Calculations on the reaction O(surface) + Br2(g) → 2 Br(surface) + 1/2 O2(g) on initially bare (110)-oriented rutile SnO₂ after replacement of 2.3 × 10¹⁴ O atoms/cm² with 2 Br per atom removed (1.29 nm² cell) with r2SCAN+rVV10 (remark: not checked against measurements; sensitive to the slab's thickness) yield an average reaction energy from zero to this coverage of -1.05 eV. With r2SCAN+rVV10, we obtain for the reaction HF(g) → HF(surface, split or whole) on GaN(101̄0) whose top Ga and N atoms carry one OH and one H respectively, after adsorbing 8.1 HF per nm² (0.99 nm² cell) (remark: not checked against measurements; a rebuilt layer, which a real surface needn't reach) an average reaction energy from zero to this coverage of -1.18 eV and an avg. reaction energy, initial coverage 6.1 nm⁻², final coverage as stated of -1.16 eV. Calculations on the reaction F(g) → F(surface) on initially clean Rh(100) after adsorption of 10.5 F atoms per nm² (1.15 nm² cell) with r2SCAN+rVV10 (remark: this method missed its lab check; its electronic state is in doubt) yield an average reaction energy from zero to this coverage of -3.80 eV. With RPBE//r2SCAN+rVV10, we obtain for the reaction 1/2 Cl2(g) → Cl(surface) on Cl/β-Si₃N₄(0001) (reconstructed, no other adsorbates, Cl coverage 12.0 nm⁻²) (1.50 nm² cell) (remark: not checked against measurements; a rebuilt layer, which a real surface needn't reach; its edge-sharing tetrahedra may be unusually reactive) an average reaction energy from zero to this coverage of -1.20 eV and an avg. reaction energy, initial coverage 9.3 nm⁻², final coverage as stated of -1.08 eV.